Formula & Case & Theory & Remark & Result \\
\hline
cubic TiN (100)/cubic Ti$_{3}$AlN (100) interface & - & r2SCAN+rVV10 & - & work of separation (WoS) 3.89 J/m²; minimum atom–atom distance between film and substrate 2.02 Å; Φ(TiN) − Φ(Ti$_{3}$AlN) -1.05 eV \\
P63/mmc WB2(0001) on C2/c CaGa4O7(20-1) & - & r2SCAN+rVV10 & - & minimum atom–atom distance between film and substrate 1.99 Å; interfacial dipole 1.10 eV \\
NbC (100)–monolayer ZrS$_{3}$ interface & - & r2SCAN+rVV10 & - & unrelaxed work of separation W$_{sep}$ 0.685 J/m²; monolayer–substrate separation 3.007 Å; contact work function 3.723 eV; vacuum-level shift ΔE$_{vac}$ upon sheet adsorption 0.968 eV \\
interfacial W occupying the Ti site in the C54-TiSi$_{2}$(111)/Si(001) contact & areal density 1.12 × 10¹⁴ cm⁻² & HSE06 hybrid DFT & an idealized interface; the same calculation in r2SCAN failed its lab check & energy change on moving the dopant from bulk C54-phase TiSi$_{2}$ to the interface -0.03 eV; n-type SBH modulation by the interfacial dopant, relative to the undoped contact -0.03 eV \\
Pnma CaZrO3(010) on P4/mmm TiAl(110) & - & r2SCAN+rVV10 & this method missed its lab check & film-normal component of the film material's bulk static dielectric tensor 49.4; clamped-ion bulk permittivity of the film material in the film thickness direction 4.23 \\
Cu$_{3}$Au (111)/AlN (11$\bar{2}$0) (wurtzite type) & - & r2SCAN+rVV10 with HSE06 band edges & - & electron Schottky barrier 3.09 eV \\
cubic CoS$_{2}$ (100) contact on tetragonal MgAs$_{4}$ (101) & - & r2SCAN+rVV10 with HSE06 band edges & this method failed a lab check: a barrier's change between two metals on one substrate & electron Schottky barrier 0.98 eV; hole Schottky barrier 0.42 eV \\
GaN/Pr$_{0.9}$Sc$_{0.1}$O$_{1.5}$ interface & - & r2SCAN with hybrid band edges & a learned potential made the glass; this method failed a lab check: barrier for electrons; 4f levels left out & CBO (Pr$_{0.9}$Sc$_{0.1}$O$_{1.5}$ relative to GaN) 1.45 eV \\